Formula & System & Theory & Remark & Bader atomic charge q(I) in the electronic ground state [e] & Bader charge of I with the core hole (hole charge included) [e] & Increase in the adsorbate's Bader electron population with the core hole (an overestimate of the charge transfer) & Range of initial-state I 3d5/2 core-level shifts among like atoms (max − min) [eV] \\
\hline
amorphous Si2N2O with 1.7 NH2, 3.4 OH and 3.4 NH per nm² & I atom (bonded to Hf; accepting an H bond from N; one of 3 alike) of intact adsorbed HfI4, coverage 0.85 per nm² & r2SCAN on r2SCAN+rVV10 geometries & one small patch, and a learned potential made the glass; the surface is metastable, as it has a lower form; a bond of the surface opens & -0.58 & 0.08 & 0.11 & 0.09 \\